Computed values

| Formula | Symmetry | Method | Result |
|---|---|---|---|
| AgCdSi3As5 | P1 | r²SCAN | volume 22.9 Å³ per atom |
| SrMgSi | Pnma | r²SCAN | density 3.05 g/cm³; energy above competing phases 12 meV/atom; cohesive energy 3.19 eV/atom |
| spessartine (Mn3Al2Si3O12) | - | r²SCAN+U | net magnetic moment 0.00 μB per atom |
| Ca3AsCl3 | Pm-3m | an optimally tuned hybrid (PBE-based) | tuned share of exact exchange at short range 35.6 %; spread of the Wannier function that it's tuned on 4.05 Å² |
| rhenium tetrafluoride | P42/mnm | r²SCAN+rVV10 | net magnetic moment 0.00 μB per atom |
| magnesium orthotitanate | P4122 | r²SCANh | net magnetic moment 0.00 μB per atom |
| Li2Ca5B2N6 | C2 | r²SCAN | net magnetic moment 0.00 μB per atom |
| BaY2NiO5 | Immm | r²SCAN | density 6.15 g/cm³; energy above competing phases 12 meV/atom; cohesive energy 6.29 eV/atom |